Within r2SCAN+rVV10, Be₂BrCl₃ (Cm) (remark: doubtful: it includes the strain energy of another functional's geometry) is found to have a formation energy from the elements of -1.6 eV atom⁻¹.